Calculated properties

According to rev-vdW-DF2, I loss from SiHI* to give SiH* and I* on Si-terminated C49-TiSi2(021) (a axis shortest, b axis longest) (remark: this method missed its lab check) has an E_TS − E_IS, with the adsorbed reactant as initial state of 0.12 eV.

At the r2SCAN+rVV10 level, the etch step (*Si)GeBr3 + HF(g) + H2O(g) → *SiH + GeBr3F(g) + H2O(g) (HF breaking the last Ge-Si back bond, with H2O as the proton's relay) on Si(111) with a single hydrogen atom chemisorbed on each first-layer silicon atom (lateral cell size: 1.15 nm²) (remark: this method missed its lab check on barriers) shows an intrinsic activation barrier (referenced to the adsorbed reactants) of 2.65 eV, a TS energy relative to isolated reactants of 1.79 eV and a reverse barrier from the adsorbed products of 2.05 eV.

According to r2SCAN+rVV10//rev-vdW-DF2, SiHF_ads → SiF_ads + H_ads on silicon-terminated tetragonal WSi2(112) (remark: the same calculation in rev-vdW-DF2 missed its lab check; the surface itself rearranges; the barrier may be too low, as DFT didn't follow the whole path) has an E_TS − E_IS, with the adsorbed reactant as initial state of 0.71 eV.

According to r2SCAN with semicore states, an O atom (bonded to 1 In, 1 Ga and 2 Zn at 1.94 to 2.27 Å) in low-density amorphous InGaZnO4 (5.53 g/cm³) (defect-free quenched configuration #4) (remark: such values missed their lab check; a learned potential made the glass) has a C_Q (e²qQ/h) of ¹⁷O of -3.94 MHz.

At the RPBE//r2SCAN+rVV10 level, the reaction HBr(g) → Br(surface) + 1/2 H2(g) on Br-covered Ru(0001) at a coverage of 1.3 Br atoms/nm², starting from the clean surface (in-plane supercell area: 0.76 nm2) (remark: r2SCAN+rVV10 missed its lab check) shows an average reaction energy from zero to this coverage of -1.46 eV.

At the r2SCAN level, antipolar orthorhombic (Pbca) ZrO2 doped with 9.38 cat.% Ce (fully relaxed, single Zr29Ce3O64 SQS) (remark: not checked against measurements) shows an E − E_Pca2_1 of -4.1 meV per formula unit.

At the ωB97M-V with measured sublimation enthalpies and rev-vdW-DF2's formation energy of the solid level, the reaction MoI4(g) + 3 SiH4(g) → MoSi2(s) + SiI4(g) + 6 H2(g) (remark: this method missed its lab check) shows an enthalpy change of the reaction at 298 K of -4.57 eV.

At the HSE06 on r2SCAN geometries level, an O atom (bonded to 2 In and 2 Zn; 3.16 Å from the defect) at interstitial H (charge -1; as H on metal; nearest metals Zn at 1.7 Å, Zn at 1.9 Å, In at 2.2 Å, Zn at 2.7 Å and Ga at 3.5 Å) in a-InGaZnO (In:Ga:Zn = 1:1:2) (remark: such values missed their lab check; a learned potential made the glass; usually not the lowest form at this charge) shows a C_Q (e²qQ/h) of ¹⁷O of 2.00 MHz.

At the r2SCAN+rVV10 level, a t-ZrO2 (101) slab in vacuum (P42/nmc, 2 cation layers) (H2O adsorbed on both surfaces at 4 per 45 Å² each, indexed to lattice parameters 3.6, 3.6 and 5.2 Å) (remark: not checked against measurements) shows a CN_eff (cation layer 1 from the surface, two-face average) of 5.9.

According to HSE06 (partly with r2SCAN force constants) + T-matrix and Boltzmann transport, a Zr substitutional on Al in corundum (Al2O3) (defect charge +1, conc. 1E20 cm-3, w/o free-carrier scattering, directional avg.) (remark: the same calculation in r2SCAN missed its lab check on dopants that give free carriers; the defect's scattering is probably a little low) has a κ_L (300 K, defect IFC perturbation only) of 31.1 W m-1 K-1.

At the r2SCAN ΔSCF on r2SCAN+rVV10 geometries level, an N atom (in C6H18N3Si; bonded to 2 C and Si; N-C 1.42 to 1.46 Å, N-Si 1.81 Å) of reacted SiH(NMe2)3 (split into C6H18N3Si (on Ru) and H (on Ru)) on bare RuAl(110) (coverage 1.00 per nm²) (remark: not checked against measurements; other products may be lower) shows a ΔE_B(N 1s) relative to gas-phase 3DMAS (N bound to 2 C and Si), with Φ of the adsorbate-free surface added to the adsorbate's E_B of -0.86 eV, an initial-state part of the N 1s shift (relative to N bonded to 2 C and Si in gaseous SiH(NMe2)3, after adding the adsorbate-free surface's work function) of 1.67 eV and a final-state (screening) part of the N 1s shift (relative to N bonded to 2 C and Si in gaseous SiH(NMe2)3, after adding the adsorbate-free surface's work function) of -2.53 eV.

According to r2SCAN, a substrate-free layer, 1.11 nm thick, parallel to the (111) plane of cubic Ir (No. 225) (5 atomic layers thick, top surface covered by an ordered oxygen overlayer at 7.8 atoms nm⁻²) has an adsorption height of O relative to the highest film atom of 1.23 Å and a minimum distance between adsorbed O and its nearest Ir neighbor of 2.02 Å.

At the r2SCAN+rVV10 level, trifluoroacetylacetone (enol) adsorbed on α-quartz SiO2(0001) with 9.7 geminal silanols per nm² (coverage 0.70 per nm², intact) (remark: this method missed its lab check) shows a ΔE_ads (negative means binding) of -0.67 eV.

At the LAK on r2SCAN geometries level, a Zn atom (bonded to 4 O; 3.08 Å from the defect) at interstitial H (charge +1; as a hydroxyl; nearest metals Zn at 2.5 Å, Zn at 2.5 Å, In at 2.7 Å, Ga at 2.9 Å and Zn at 3.0 Å) in a-InGaZnO (In:Ga:Zn = 1:3:6) (remark: such values missed their lab check; a learned potential made the glass; the structure isn't a minimum in HSE06) shows a ⁶⁷Zn quadrupolar coupling constant C_Q of 34.7 MHz.

At the optB88-vdW//rev-vdW-DF2 level, CCHCHCHCCHC on Rh(111) (remark: the same calculation in rev-vdW-DF2 missed its lab check) shows a formation energy relative to CH4(g) and H2(g) of 6.91 eV.

At the RPBE on rescaled r2SCAN geometries level, a free-standing 0.64 nm thick (110) film of IrAl (Pm-3m) (3 atomic layers, 300 K, current along [001]) (remark: not checked against measurements) shows a ballistic conductance divided by width (G_b/W) of 8.64 G₀/nm, a ballistic conductance normalised to cross-sectional area of 1.04 ×10¹⁵ S/m², a (G_bal/A)/(G_bal/A)_bulk of 3.02 and an electrical conductivity normalized to the bulk value for the same constant relaxation time of 2.52.

According to PBE0-D3(BJ)//ωB97X-D3(BJ), the unimolecular gas-phase decomposition of NbO(OH)2 to NbO(OH) + OH (remark: not checked against measurements) has a bond dissociation energy (BDE) at 0 K of 5.20 eV.

According to HSE06//r2SCAN+rVV10, the reaction OH(surface) + HF(g) → F(surface) + H2O(g) on AlN(10-10), with one OH on each top Al and one H on each top N, after replacing 6.5 OH per nm² by F (in-plane supercell area: 0.93 nm2) (remark: not checked against measurements; the starting surface has a lower form) has an average reaction energy from zero to this coverage of -0.48 eV and a ΔE_r averaged over the coverage interval starting at 4.3 nm⁻² and ending at this coverage of -0.49 eV.

At the optB88-vdW//r2SCAN+rVV10 level, bis(cyclopentadienyl)dihydridomolybdenum adsorbed on a full inhibitor layer of butanethiol (bound by BuSH → C4H9S* + ½ H2; 5.9 per nm²), less one molecule per cell, on clean Mo(110) (1.54 nm² periodic slab model) (remark: not checked against measurements) shows a molecular adsorption energy (negative if bound) of -0.72 eV.

According to PBEsol, the step along [011] on the Al-ended (100) surface of NiAl (Pm-3m) (unreconstructed, one layer high, from the vicinal (5 -1 1) surface with terraces 10.1 Å wide, third lowest-energy edge termination in PBEsol at midway chemical potentials, whose least coordinated atom is Al with 4 neighbours, with 1 more Al atom per period than the crystal and its terraces would have, for the Al atom with 4 neighbours within 2.98 Å) has an atomic shift from the bulk-truncated position perpendicular to the vicinal plane (positive toward the vacuum) of -0.21 Å and a mean bond strain with respect to the bulk crystal of -4.2 %.

According to r2SCAN, an O atom (bonded to 1 In and 2 Zn; to 1 In and 3 Zn without the defect; 2.70 Å from the defect) at interstitial H (charge +1; as a hydroxyl; nearest metals Zn at 2.5 Å, Zn at 2.6 Å, Zn at 2.6 Å, Zn at 2.7 Å and Zn at 2.7 Å) in amorphous In-Zn oxide (In:Zn = 1:1) (remark: not checked against measurements; a learned potential made the glass; the structure isn't a minimum in HSE06; includes a lasting rearrangement of the glass; without the cell's charged background, about 0.2 eV higher per unit of positive charge; with the core hole its sign may differ) has an O 1s XPS binding energy shift (initial-state approximation) referenced to the mean of all O sites in the defect-free film of -0.10 eV and an initial-state ΔBE(O 1s) vs. the same atom without the defect of -0.17 eV.

According to scalar-relativistic MP2, an isolated neutral Sc–Xe atom pair (lowest state found, impact parameter b = 0, vs. E_cm) (remark: not checked against measurements) has an internuclear separation at closest approach for E = 1 eV of 2.587 Å, an internuclear separation at closest approach for E = 3 eV of 2.231 Å, an internuclear separation at closest approach for E = 10 eV of 1.862 Å, an internuclear separation at closest approach for E = 30 eV of 1.531 Å, an internuclear separation at closest approach for E = 100 eV of 1.176 Å and an internuclear separation at closest approach for E = 300 eV of 0.882 Å.

At the transition-state theory on HSE06-D3(BJ)//r2SCAN+rVV10 level, the reaction O-H* + HfCl4 → O-HfCl3* + HCl at a full inhibitor layer of butanethiol (bound by BuSH + OH* → C4H9S* + H2O; 2.7 per nm²), less one molecule per cell, on amorphous TiO2 with 4.1 OH per nm² (1.46 nm² cell, gas at 10 Pa) (remark: not checked against measurements; an unconfirmed saddle; one patch of a glass that a learned potential made; with estimated vibrations) shows a log10 of the reaction probability at 250 °C of 0.0.

At the binary-encounter-Bethe (BEB) theory on Hartree-Fock orbitals with an ωB97M-V threshold level, gaseous GeEt2 (name: diethylgermanium) (remark: not checked against measurements) shows a Maxwellian EII rate coefficient at kT_e = 2 eV of 7.9e-16 m³/s, a Maxwellian EII rate coefficient at kT_e = 3 eV of 4.8e-15 m³/s, a Maxwellian EII rate coefficient at kT_e = 5 eV of 2.5e-14 m³/s and a Maxwellian EII rate coefficient at kT_e = 10 eV of 1.2e-13 m³/s.

According to r2SCAN ΔSCF, an oxygen divacancy in orthorhombic Si2N2O (No. 36) (charge -2, atom: O with 2 Si at 1.63 Å, 3.4 Å from the defect) (remark: such values missed their lab check) has a change in oxygen 1s binding energy from its perfect-crystal value of -1.28 eV, an initial-state term of ΔE_B(O 1s) (defective minus perfect crystal) of -1.20 eV and a screening contribution to the O 1s binding-energy shift with respect to the pristine crystal of -0.08 eV.

According to HSE06 on r2SCAN+rVV10 geometries, polar o-phase HfO2 with Zr on 75% of cation sites, the dopants occupying neighbouring cation planes one after another, perpendicular to the Pca2_1 c axis (uniform P → −P switching, polar ↔ spacer layer conversion, unstressed Zr24Hf8O64 cell) (remark: not checked against measurements; may be too low, as this method's own top may lie elsewhere; another path to the same state is lower) has a polarization reversal barrier of 50.4 meV per formula unit.

According to ωB97M-V//ωB97X-D3(BJ), the gas-phase fragmentation of precursor ion SnF(OH)2⁺ to product ion SnF(OH)⁺ and neutral OH (remark: not checked against measurements) has a 0 K dissociation energy of 3.17 eV.

According to r2SCAN+rVV10//rev-vdW-DF2, CO2/Al3Ti(110) (Al-terminated) (remark: the same calculation in rev-vdW-DF2 missed its lab check) has a binding energy to the surface (negative if bound) of -0.85 eV and a formation energy E_f with respect to gaseous H2O, CH4 and H2 of 1.47 eV.

At the LDA level, ZrO2 (polar orthorhombic Pca2₁) doped with Y on 12.5% of the cation sublattice and charge-balanced by vacancies on 3.12% of O sites (0 GPa, Zr28Y4O62 quasirandom supercell, single configuration, single domain, 1-axis on the long axis, 3-axis on the polarization vector as defined from cubic fluorite) (remark: not checked against measurements; a more distorted form of the stress-free polar phase is lower) shows a piezo coefficient d33 of -3.4 pm/V, a piezo coefficient d31 of 8.1 pm/V, a piezo coefficient d32 of -5.1 pm/V, a piezo coefficient d15 of 2.6 pm/V, a piezo coefficient d24 of 13.8 pm/V and an effective d33,f of a film clamped by its substrate, along c of -2.46 pm/V.

According to scalar-relativistic CCSD(T), an isolated neutral F–S atom pair (CM-frame energies, classical scattering off the repulsive wall of the lowest electronic state found) (remark: not checked against measurements) has a momentum-transfer cross section at 100 eV of 2.05 Å², a momentum-transfer cross section at 300 eV of 1.23 Å², a momentum-transfer cross section at 1000 eV of 0.526 Å² and a momentum-transfer cross section at 3000 eV of 0.210 Å².

According to r2SCAN+rVV10, the reaction O-H* + SiH3(NiPr2) → O-SiH3* + HNiPr2 (first ligand exchange) on OH-covered wurtzite ZnO(0001) with 5.6 bridging OH groups per nm² (1.08 nm² simulation cell) (remark: not checked against measurements; the polar slab has an unscreened field) has a ΔE_rxn from the separated reactants to the separated products of -0.09 eV, an energy of the separated products relative to the separated reactants, at the best site found of -0.97 eV, a pre-desorption reaction energy, from separated reactants to adsorbed products of -1.20 eV and an E_des (product) of 1.11 eV.

At the transition-state theory with Eckart tunneling on PW6B95-D3(BJ)//ωB97X-D3(BJ) level, the gas-phase reaction WF6 + SiH(OSiH3)3 → WHF5 + SiF(OSiH3)3 (second reactant: a molecular model of a hydride; surface modeled: silica) (remark: not checked against measurements) shows a log10 of the bimolecular rate constant in cm³/(molecule·s) at 100 °C (high-pressure limit) of -27.5, a log10 of the bimolecular rate constant in cm³/(molecule·s) at 200 °C (high-pressure limit) of -24.9, a log10 of the bimolecular rate constant in cm³/(molecule·s) at 300 °C (high-pressure limit) of -23.2 and a log10 of the bimolecular rate constant in cm³/(molecule·s) at 400 °C (high-pressure limit) of -21.9.